First-principles data

r2SCAN+rVV10 predicts that Cs₃AlSb₂ (P2₁/c, No. 14) has a B0 of 13 GPa.
r2SCAN predicts that BaLaY₃Si₃O₁₃ (P1̄, No. 2) has a B0 of 128 GPa.
r2SCAN gives BaSrScGaO5 (C2) a B0 of 117 GPa.
r2SCAN predicts that YOsBeB (Pna2₁, No. 33) has a B0 of 173 GPa.